Calculated properties

| Formula | Space group | Case | Functional | Calculated maximum bandgap in the neighbourhood of the Fermi energy [eV] | Calculated gap between the highest occupied and lowest unoccupied levels [eV] | Total magnetization of the cell [μ_B] | Maximum site-projected spin moment [μ_B] |
|---|---|---|---|---|---|---|---|
| Li₇TaO₆ | R3 | Fe dopant on a Li site (Fe_Li) (site 1 of 3), 1 in 28 | HSE06 | 2.059 | 1.413 | 3 | 3.062 |